* CsAuO (#63): HSE06 theoretical smallest direct gap 2.889 eV
* MgLu2O4 (#64): r2SCAN volume 11.8 Å³/atom
* Hf4MoGe3 (#140): PBEsol formation energy -0.67 eV/atom
* KInC2O6 (#148): MACE-MPA-0+D3(BJ) (machine-learned potential) lowest optical phonon at the zone centre (negative if imaginary) 98.75 cm⁻¹
* Hf3SSe2Te3 (#156), biaxial ε∥ = +1.6%, (0001) plane: TPSS density of states within about 0.2 eV of the Fermi level 0.193 states/eV per atom
* Fe3Pt2Ni (#12): EAM (force field) volume 12.0 Å³/atom
* cubic hafnium(IV) nitride (#220), biaxial ε∥ = +3%, (110) plane: HSE06 (remark: doubtful) energy relative to the unstrained cell 21.69 meV/atom
* Ag2CuSnSe4 (#82): optB88-vdW density of states within about 0.2 eV of the Fermi level 0.633 states/eV per atom
* Ru5InAl4 (#123): LDA theoretical band gap 0.00 eV
* NiCo4Ge2 (#166), biaxial ε∥ = -0.75%, (0001) plane: HISS density of states within about 0.2 eV of the Fermi level 0.291 states/eV per atom, spin polarisation near the Fermi level -20.47 %, largest spin moment on one atom 1.828 μB
* KSbI4 (#12), biaxial ε∥ = +0.75%, (100) plane: HSE06+D3 longest distance from I to its first shell of neighbours 3.064 Å, strain normal to the (100) plane -0.632 %
* GaSeF (#12): RPA@r²SCAN formation energy -1.54 eV/atom
* Hg3S2Se (#115): PBEsol volume 26.7 Å³/atom
* K2MgCoH6 (#164), external pressure of 2.5 GPa: r²SCAN+rVV10 theoretical band gap 0.00 eV
* CrMoSi2C4 (P3m1): PET-OMat-S (machine-learned potential) elastic constant C44 55.88 GPa, Poisson's ratio (Hill average) 0.316, longitudinal speed of sound in a polycrystal 7.892 km/s, transverse speed of sound in a polycrystal 4.096 km/s, elastic Debye temperature 610.0 K
* Au15AgSn4 (P4/mmm): PBEsol elastic constant C33 138.3 GPa, elastic constant C44 3.87 GPa, Poisson's ratio (Hill average) 0.481, longitudinal speed of sound in a polycrystal 2.934 km/s, transverse speed of sound in a polycrystal 0.561 km/s, elastic Debye temperature 72.67 K